{"compound": "amorphous InGaZnO4 quenched at 3 K/ps", "system": "Ga atom (bonded to 4 O; 1.87 Å from the defect) at an O vacancy (charge +2; the missing O was bonded to 2 Ga and 1 Zn; nearest metals Ga at 1.9 Å, Ga at 2.0 Å, Zn at 2.7 Å, Zn at 2.8 Å and Zn at 3.2 Å)", "method": "r²SCAN", "remark": "not checked against measurements; a learned potential made the glass; without the cell's charged background, about 0.2 eV higher per unit of positive charge; with the core hole its sign may differ", "initial-state Ga 1s binding-energy shift (relative to its element's mean in the defect-free film) [eV]": 0.35, "initial-state Ga 1s binding-energy shift (relative to the same atom without the defect) [eV]": 0.42}
{"compound": "gaseous AuMe3(PMe3)", "method": "PBE0-D3(BJ)", "shortest Au-C distance (centre to ligand) [Å]": 2.063, "longest Au-C distance (centre to ligand) [Å]": 2.111, "Au-P distance (centre to ligand) [Å]": 2.329, "intrinsic atomic orbital charge on the central Au [e]": 0.91, "Bader charge on the central Au [e]": 0.32}
{"compound": "clean ruthenium (0001) surface", "system": "reaction [C2H3O2]* + Ru(PhEt)(Et-chd) → [C2H3O2]Ru(PhEt)* + Et-chd (Ru(PhEt)(Et-chd) = (1-ethyl-1,4-cyclohexadiene)(ethylbenzene)ruthenium) at a full inhibitor layer of acetic acid (bound by AcOH → C2H3O2* + ½ H2; 7.6 per nm²), less one molecule per cell,, 1.57 nm² cell, gas at 10 Pa", "method": "transition-state theory on rev-vdW-DF2//r2SCAN+rVV10", "remark": "not checked against measurements; from a constrained structure, not a true saddle; with estimated vibrations", "log10 of the net rate per site in s⁻¹, ignoring competing reactions (150 °C)": -26.6, "log10 of the net rate per site in s⁻¹, ignoring competing reactions (250 °C)": -21.6, "log10 of the net rate per site in s⁻¹, ignoring competing reactions (350 °C)": -18.1}
{"compound": "gas-phase dissociation BH2Et → BHEt + H", "method": "B2GP-PLYP-D3(BJ)//ωB97X-D3(BJ)", "remark": "not checked against measurements", "bond dissociation energy at 0 K [eV]": 4.36}
{"compound": "gas-phase oxidative addition WCp2 + SiH2Cl2 → WH(SiHCl2)Cp2", "method": "PW6B95-D3(BJ)//ωB97X-D3(BJ)", "remark": "the same calculation in ωB97M-V missed its lab check on activation energies; part of the path wasn't followed, so the barrier may be higher; strong spin-orbit coupling is left out", "activation enthalpy at 298 K (from separated reactants, triplet path) [kJ/mol]": -16.3}
{"compound": "bare Ir(111)", "system": "surface Ir atom (bonded to 9 Ir, and to S of the adsorbate; 0.1 Å above the adsorbate-free surface's top heavy atom; one of 3 alike) beside reacted SF4 (split into F3S (on Ir) and F (on Ir)), coverage 0.98 per nm²", "method": "r2SCAN ΔSCF on r2SCAN+rVV10 geometries", "remark": "its lab check passed, but had no case like this; other products may be lower", "core-level Ir 4f7/2 binding energy (from the Fermi level, calibrated to one measured line) [eV]": 60.42, "core-level Ir 4f7/2 binding-energy shift (relative to the substrate's own line) [eV]": -0.39, "initial-state part of the Ir 4f7/2 shift (relative to the substrate's own line) [eV]": -0.49, "final-state (screening) part of the Ir 4f7/2 shift (relative to the substrate's own line) [eV]": 0.10}
{"compound": "hafnium nitride HfN", "space_group": "Fm-3m", "system": "titanium interstitial", "method": "optB86b-vdW on r2SCAN geometries", "remark": "not checked against measurements", "solution energy (against bulk Ti) [eV]": 8.97}
{"compound": "Zr-substituted SnO2 (P42/mnm, 3.12% of the Sn sublattice, dopant concentration 8.6×10²⁰ cm⁻³)", "system": "periodic array of neutral dopants, at the undoped r2SCAN lattice, no spin-orbit coupling", "method": "HSE06 on r2SCAN geometries", "remark": "not checked against measurements", "mean energy of the second-lowest Zr d level in the conduction band (above the valence band edge) [eV]": 6.44, "bottom of the second-lowest Zr d level in the conduction band (above the valence band edge) [eV]": 6.33, "top of the second-lowest Zr d level in the conduction band (above the valence band edge) [eV]": 6.49, "filling of the second-lowest Zr d level in the conduction band [%]": 0.0, "share on Zr of the second-lowest Zr d level in the conduction band [%]": 40}
{"compound": "gaseous GaH3(NHMe2)", "system": "name: (dimethylamine)trihydridogallium", "method": "ωB97M-V//ωB97X-D3(BJ)", "H 1s share of the orbital emptied by vertical ionization [%]": 67, "Ga 4p share of the orbital emptied by vertical ionization [%]": 28, "share of the orbital emptied by vertical ionization that lies outside the free atoms' occupied shells [%]": 4, "root-mean-square radius of the orbital emptied by vertical ionization [Å]": 1.7}
{"compound": "free-standing (001)-cut slab of Pbca TiO2 (brookite) containing 6 layers of metal atoms", "system": "indexed on a 9.2 × 5.4 × 5.1 Å cell, with 2 × (O added as a peroxide) on each face per 50 Å² cell", "method": "r2SCAN+rVV10", "remark": "not checked against measurements; the k-mesh can miss a band edge", "ionisation energy (face with the higher vacuum level) [eV]": 6.87, "ionisation energy (face with the lower vacuum level) [eV]": 6.78, "electron affinity (face with the higher vacuum level) [eV]": 4.97, "electron affinity (face with the lower vacuum level) [eV]": 4.89, "theoretical band gap (counting any surface states) [eV]": 1.9}
{"compound": "amorphous SiO2 with 4.1 OH/nm²", "system": "reaction [C2F3O2]* + Ru(tmm)(CO)3 → [C2F3O2]Ru(tmm)(CO)2* + CO (Ru(tmm)(CO)3 = tricarbonyl(trimethylenemethane)ruthenium) at a full inhibitor layer of CF3COOH (bound by CF3COOH + OH* → C2O2F3* + H2O; 3.4 per nm²), less one molecule per cell,, 1.45 nm² cell", "method": "optB88-vdW//r2SCAN+rVV10", "remark": "not checked against measurements; one patch of a glass that a learned potential made; the slab has a lower form", "reaction energy (from the separated reactants to the adsorbed products) [eV]": 0.78, "reaction energy (from the separated reactants to the separated products) [eV]": 1.03}
{"compound": "baddeleyite-type HfO2", "system": "phosphorus substituting for oxygen, charge +1, on the O site with 3 Hf at 2.04 to 2.14 Å, atom: Hf with 6 O at 2.04 to 2.23 Å and 1 P at 2.48 Å, 2.3 Å from the defect", "method": "HSE06 ΔSCF on r2SCAN geometries", "remark": "such values missed their lab check, which had only other elements; the frozen core may make Hf's shifts 10 to 20% too large", "core-level Hf 4f binding-energy shift (relative to the perfect crystal) [eV]": -0.24}